monoclinic HfO2, O self-interstitial (O(i)), charge -1, spin 1/2, about C1 symmetry, nucleus: Hf with 8 O at 2.05 to 2.32 Å, 2.18 Å from the atom with the most spin | HSE06 (remark: this charge is never the stable one; the isotropic part lacks core polarization) | isotropic hyperfine coupling constant of ¹⁷⁷Hf -21.2 MHz | dipolar ¹⁷⁷Hf hyperfine coupling constant T (A∥ = a_iso + 2T) -0.66 MHz